{"formula": "hexagonal SrAgP", "sg": "P63/mmc", "xc": "DD-RSH-CAM with spin-orbit coupling", "calculated DD-RSH-CAM direct–fundamental gap difference Eg,dir − Eg [eV]": 0.00}
{"formula": "tetragonal Cu2GaAlSe4", "sg": "I-4", "xc": "DD-RSH-CAM with spin-orbit coupling", "calculated DD-RSH-CAM direct–fundamental gap difference Eg,dir − Eg [eV]": 0.00}
{"formula": "inverse spinel MgAl2O4", "sg": "P4122", "xc": "DD-RSH-CAM", "calculated DD-RSH-CAM direct–fundamental gap difference Eg,dir − Eg [eV]": 0.00}
{"formula": "wurtzite AlP", "sg": "P63mc", "xc": "DD-RSH-CAM", "calculated DD-RSH-CAM direct–fundamental gap difference Eg,dir − Eg [eV]": 0.55}
{"formula": "tetragonal BaTe3O8", "sg": "P42/m", "xc": "DD-RSH-CAM with spin-orbit coupling", "calculated DD-RSH-CAM direct–fundamental gap difference Eg,dir − Eg [eV]": 0.03}
{"formula": "trigonal Li5MgZnAs3", "sg": "P3m1", "xc": "DD-RSH-CAM with spin-orbit coupling", "calculated DD-RSH-CAM direct–fundamental gap difference Eg,dir − Eg [eV]": 0.25}
{"formula": "monoclinic LiCaCuSiS4", "sg": "Pc", "xc": "DD-RSH-CAM with spin-orbit coupling", "calculated DD-RSH-CAM direct–fundamental gap difference Eg,dir − Eg [eV]": 0.00}
{"formula": "trigonal Hf3TeS5", "sg": "P31m", "xc": "DD-RSH-CAM with spin-orbit coupling", "calculated DD-RSH-CAM direct–fundamental gap difference Eg,dir − Eg [eV]": 0.58}
{"formula": "tetragonal ZnBe3Se4", "sg": "I-42m", "xc": "DD-RSH-CAM with spin-orbit coupling", "calculated DD-RSH-CAM direct–fundamental gap difference Eg,dir − Eg [eV]": 0.00}
{"formula": "monoclinic Na2LaSbS4", "sg": "C2", "xc": "DD-RSH-CAM with spin-orbit coupling", "calculated DD-RSH-CAM direct–fundamental gap difference Eg,dir − Eg [eV]": 0.00}
{"formula": "monoclinic Ga19P7Se13", "sg": "Cm", "xc": "DD-RSH-CAM with spin-orbit coupling", "calculated DD-RSH-CAM direct–fundamental gap difference Eg,dir − Eg [eV]": 0.13}
{"formula": "NbON", "sg": "Pca21", "xc": "DD-RSH-CAM with spin-orbit coupling", "calculated DD-RSH-CAM direct–fundamental gap difference Eg,dir − Eg [eV]": 0.00}